Computed values

CuGe12Si16P3 in P1, interstitial Cu
functional: r²SCAN
remark: with the framework broken
Cu binding energy (one added atom): -0.94 eV

Co7Ni3 in Amm2, interstitial Cu
functional: r²SCAN
remark: with one Co atom pushed out of its site, with the framework broken
Cu binding energy (one added atom): -4.16 eV

O4SiZn2 in Pbca, Cu in an interstitial position (Cu_{i})
functional: r²SCAN
remark: may include the filling of a band
Cu binding energy (one added atom): -3.15 eV

hexagonal GdInO3, Cu in an interstitial position (Cu_{i})
functional: r²SCAN
remark: may include the filling of a band
Cu binding energy (one added atom): -3.19 eV

CoNi2 in Immm, Cu in an interstitial position (Cu_{i})
functional: r²SCAN
remark: with one Ni atom pushed out of its site, with the framework broken
Cu binding energy (one added atom): -4.49 eV

Hg2MgTe3 in Cc, Cu in an interstitial position (Cu_{i})
functional: r²SCAN
Cu binding energy (one added atom): -1.45 eV
relaxation volume of one Cu interstitial: 21.1 Å3
M_tot(host cell + one Cu atom) − M_tot(host cell): 0.00 μB

Hf8C4N in R-3m, interstitial Cu
functional: r²SCAN
remark: with one C atom pushed out of its site, with the framework broken
Cu binding energy (one added atom): -1.53 eV

PtN2 in Pa-3, interstitial Cu
functional: r²SCAN
Cu binding energy (one added atom): -9.01 eV
relaxation volume of one Cu interstitial: 20.0 Å3
M_tot(host cell + one Cu atom) − M_tot(host cell): 0.00 μB

N3YZr2 in I4/mmm, Cu in an interstitial position (Cu_{i})
functional: r²SCAN
Cu binding energy (one added atom): -6.00 eV
relaxation volume of one Cu interstitial: 16.8 Å3
M_tot(host cell + one Cu atom) − M_tot(host cell): 0.00 μB

Y2Ru2O7 in Fd-3m, interstitial Cu
functional: r²SCAN
remark: may include the filling of a band
Cu binding energy (one added atom): -2.79 eV